First-principles data

When BaSi2 (Pnma) is measured, the thermal conductivity is 1.55 W/(m K) (293 K). Calculations on orthorhombic barium disilicide (Pnma) (temperature: 300) with r²SCAN yield a lattice thermal conductivity along the c axis at 300 K (BTE, r2SCAN) of 1.44 W m⁻¹ K⁻¹.

With r2SCAN+rVV10, we obtain for As₂Cs₂Pd (Cmcm) (temperature: 300) a lattice thermal conductivity along the c axis at 300 K (BTE, r2SCAN) of 1.00 W m⁻¹ K⁻¹.

In experiments on AlN (P63mc), the thermal conductivity is 180 W/(m K) (substrate ceramic). Calculations on aluminum nitride (temperature: 300) with r²SCAN yield a lattice thermal conductivity along the c axis at 300 K (BTE, r2SCAN) of 308.54 W m⁻¹ K⁻¹.

Calculations on ZrAuIn (F-43m) (temperature: 300) with r²SCAN yield a lattice thermal conductivity along the c axis at 300 K (BTE, r2SCAN) of 12.75 W m⁻¹ K⁻¹.